Q: What does vdW-DF-cx give for Li<sub>2</sub>PtH<sub>2</sub> (I4/mmm)?
A: The net magnetic moment μ is 0.00 μB/atom.

Q: What does DFT (r2SCAN) give for Tl<sub>2</sub>SrS<sub>2</sub> (R-3m)?
A: The net magnetic moment μ is 0.00 μB/atom.

Q: What does DFT (r2SCAN) give for AlGeF<sub>7</sub> (Imma)?
A: The net magnetic moment μ is 0.00 μB/atom.

Task: estimate the DFT (r2SCAN) result for CeNi<sub>2</sub>Si (R-3m).
Answer: net magnetic moment μ 0.00 μB/atom

Task: estimate the DFT (r2SCAN) result for Na<sub>4</sub>Tl<sub>15</sub>Te<sub>20</sub> (I4).
Answer: net magnetic moment μ 0.00 μB/atom

Task: estimate the DFT (LDA) result for TlCa<sub>2</sub>SbTe<sub>4</sub> (Cmmm).
Answer: net magnetic moment μ 0.00 μB/atom

Task: estimate the DFT (r2SCAN) result for MgMnSeS (Pna2<sub>1</sub>).
Answer: net magnetic moment μ 0.00 μB/atom

Q: What does r2SCAN+D4 give for 1T-PtSe2 (P-3m1)?
A: The net magnetic moment μ is 0.00 μB/atom.

Task: estimate the DFT (r2SCAN) result for CaZrO<sub>2</sub> (R-3m).
Answer: net magnetic moment μ 0.00 μB/atom

Q: What does DFT (r2SCAN) give for NbSe4 (C2/c)?
A: The net magnetic moment μ is 0.00 μB/atom.

Task: estimate the HSE06+D3 result for CuSbSe2 (Pnma).
Answer: net magnetic moment μ 0.00 μB/atom

Q: What does vdW-DF-cx give for alpha-ZrNCl (Pmmn)?
A: The net magnetic moment μ is 0.00 μB/atom.